At the HSE06 level, a Na dopant on a Li site (NaLi) in LiNbO₂ (P6₃/mmc) (1 in 8) shows a calculated widest band gap in the vicinity of the Fermi level of 2.424 eV and a calculated E_LUMO − E_HOMO of 2.424 eV.